{"compound": "Mg2ScAg", "space_group": "F-43m, no. 216", "method": "MACE-MPA-0 (machine-learned potential)", "bulk modulus B_0 [GPa]": 59}